First-principles data

Within r2SCAN meta-GGA, ZrN (space group Fm-3m) (under a constant hydrostatic pressure of 8 GPa, in tension along [100], other stresses relaxed, stress and strain counted from the hydrostatic state) is found to have a strain enthalpy (at 1% tensile strain) of 2.0 meV/atom, a strain enthalpy (at 2.5% tensile strain) of 11.9 meV/atom, a strain enthalpy (at 5% tensile strain) of 43.6 meV/atom and a strain enthalpy (at 7.5% tensile strain) of 89.9 meV/atom.
Within r2SCAN meta-GGA, hexagonal ZnO (space group P6_3mc, No. 186) (B4 structure, shear plane (0001), shear direction [1-100], other stresses relaxed to a constant 2 GPa hydrostatic tension, stress and strain as increments from the hydrostatic state) is found to have a strain enthalpy (at 36.8% shear strain) of 159.9 meV/atom and a strain enthalpy (at 38.5% shear strain) of 169.8 meV/atom.
Within r2SCAN meta-GGA, cubic CoSi2 (space group Fm-3m, No. 225) (fluorite-type structure, at 2 GPa hydrostatic tension, shear on (001) along [110] with other stresses relaxed, stress and strain relative to the dilated state) (remark: the structure may change to another form before the highest stress; past the first instability in r2SCAN) is found to have a strain enthalpy (at 14.9% shear strain) of 74.4 meV/atom, a strain enthalpy (at 15.8% shear strain) of 81.3 meV/atom, a strain enthalpy (at 17.5% shear strain) of 96.9 meV/atom, a strain enthalpy (at 21% shear strain) of 136.4 meV/atom, a strain enthalpy (at 24.5% shear strain) of 186.5 meV/atom and a strain enthalpy (at 28% shear strain) of 246.3 meV/atom.